Computed values

bare RuAl(110) surface, surface Ru atom (bonded to 6 Al and 4 Ru, and to C of the adsorbate; 0.1 Å above the adsorbate-free surface's top heavy atom; one of 2 alike) beside reacted InMe3 (split into CH3In (on Al and Ru) and 2 × CH3 (on Al and Ru)), surface concentration Γ = 1.00 nm⁻²
functional: RPBE ΔSCF on r2SCAN+rVV10 geometries
remark: its lab check passed, but had no case like this; its calibration, in a metal, may not carry over; other products may be lower
Ru 3d5/2 core-level binding energy relative to E$_{F}$ (calibrated against one experimental peak): 278.82 eV

0.25 ML O(hcp)/Ru(0001)-(2×2), surface Ru atom (bonded to 9 Ru, and to N of the adsorbate; 1.1 Å below the adsorbate-free surface's top heavy atom) beside the adsorbed product of the step Ti(NMe2)4 → Ti(NMe2)3* + NMe2*, surface concentration Γ = 0.99 nm⁻²
functional: RPBE ΔSCF on r2SCAN+rVV10 geometries
remark: its lab check passed, but had no case like this; the product may have lower forms
Ru 3d5/2 core-level binding energy relative to E$_{F}$ (calibrated against one experimental peak): 279.99 eV
XPS chemical shift of Ru 3d5/2 from the substrate component: 0.00 eV

α-cristobalite SiO2(101) with 4.9 single silanols per nm², Ru atom (in H3N2Ru; bonded to 2 N, and to 2 O of the surface) of the adsorbed product of the step O-Ru(C5H5)* + N2H4 → O-Ru(NHNH2)* + CpH (earlier: RuCp2 binds at O-H and loses Cp as CpH), coverage 0.61 per nm²
functional: r2SCAN ΔSCF on r2SCAN+rVV10 geometries
remark: its lab check passed, but had no case like this; its calibration, in a metal, may not carry over; the product may have lower forms; about the mean of a spin-split line; less sure for a transition metal in a compound
ruthenium 3d5/2 ionisation energy referred to the adsorbate-free surface's vacuum level after calibration against a single measured line: 286.97 eV